Simulation summary

| Compound | Space group | Case | Method | Result |
|---|---|---|---|---|
| Zr5Nb | C2/m | - | r2SCAN | electronic DOS in a window of about ±0.2 eV centered on the Fermi energy 1.457 states/eV per atom |
| CaPdAuP2 | No. 119 | - | r2SCAN | electronic DOS in a window of about ±0.2 eV centered on the Fermi energy 0.233 states/eV per atom; Drude plasma energy ħω_p averaged over directions 4.407 eV; ωp (basal plane) 4.200 eV; bare c-axis plasma frequency ωp,c 4.796 eV; orientation-averaged ρλ product 19.53 10⁻¹⁶ Ω m²; basal-plane ρλ 21.09 10⁻¹⁶ Ω m² |
| VAg | No. 129 | at 16 GPa | LDA | electronic DOS in a window of about ±0.2 eV centered on the Fermi energy 0.924 states/eV per atom; mean magnitude of the group velocity on the Fermi surface 3.265 10⁵ m/s |
| MnCo2Al | Fm-3m | +1.6% biaxial strain in the (001) plane, other dimensions held | WC | electronic DOS in a window of about ±0.2 eV centered on the Fermi energy 0.585 states/eV per atom; mean magnitude of the group velocity on the Fermi surface 1.603 10⁵ m/s; spin polarisation of the electronic states near the Fermi level 75.47 %; maximum site-projected spin moment 2.624 Bohr magnetons |
| 3R-NbS2 | - | +4.5% shear strain between [11-20] and [0001] | r2SCAN+D3(BJ) | electronic DOS in a window of about ±0.2 eV centered on the Fermi energy 0.922 states/eV per atom; mean magnitude of the group velocity on the Fermi surface 2.200 10⁵ m/s; energy relative to the unstrained structure 1.309 meV atom⁻¹; stress in shear 0.479 GPa |
| Ta2NbRh | No. 123 | - | r2SCAN+SOC | electronic DOS in a window of about ±0.2 eV centered on the Fermi energy 0.684 states/eV per atom; mean magnitude of the group velocity on the Fermi surface 4.005 10⁵ m/s |
| ScHf3Zr2 | No. 189 | - | PBEsol | electronic DOS in a window of about ±0.2 eV centered on the Fermi energy 0.657 states/eV per atom; G_VRH 54.05 GPa; E_Hill 137.2 GPa; elastic tensor component C11 173.6 GPa; elastic tensor component C12 54.79 GPa; elastic tensor component C13 63.37 GPa |
| NbMo7 | P4/mmm | - | SCAN+rVV10 | electronic DOS in a window of about ±0.2 eV centered on the Fermi energy 0.493 states/eV per atom |
| MgScCuZn | F-43m | - | LDA | electronic DOS in a window of about ±0.2 eV centered on the Fermi energy 0.552 states/eV per atom; mean magnitude of the group velocity on the Fermi surface 5.255 10⁵ m/s |
| A15 Mo3Sn | Pm-3n | -3% biaxial strain in the (001) plane | LDA | electronic DOS in a window of about ±0.2 eV centered on the Fermi energy 0.594 states/eV per atom |
| SnMoTe4 | No. 187 | - | r2SCAN | electronic DOS in a window of about ±0.2 eV centered on the Fermi energy 0.302 states/eV per atom |
| ZrHfSe2Te2 | P2/m | - | vdW-DF3-opt2 | electronic DOS in a window of about ±0.2 eV centered on the Fermi energy 0.185 states/eV per atom |
| HfZrTiN2 | No. 160 | - | HSEsol | electronic DOS in a window of about ±0.2 eV centered on the Fermi energy 0.257 states/eV per atom |
| Y2PtCu | No. 225 | on the lattice of Y2PtAg | r2SCAN | electronic DOS in a window of about ±0.2 eV centered on the Fermi energy 0.625 states/eV per atom; mean magnitude of the group velocity on the Fermi surface 5.692 10⁵ m/s |
| ScHf5 | No. 189 | - | LAK | electronic DOS in a window of about ±0.2 eV centered on the Fermi energy 0.601 states/eV per atom |
| TiWCoCu | Pmmm | -1% uniaxial strain along [001] | OFR2 | electronic DOS in a window of about ±0.2 eV centered on the Fermi energy 0.877 states/eV per atom; mean magnitude of the group velocity on the Fermi surface 3.753 10⁵ m/s; energy relative to the unstrained structure 0.483 meV atom⁻¹; tension-positive uniaxial stress -1.085 GPa |